Calculated properties

With r2SCAN meta-GGA, we obtain for the (100) surface of Sr2ZnPAs [Cmc21] (6.3 Å film) a CBM depth below vacuum of 3.07 eV.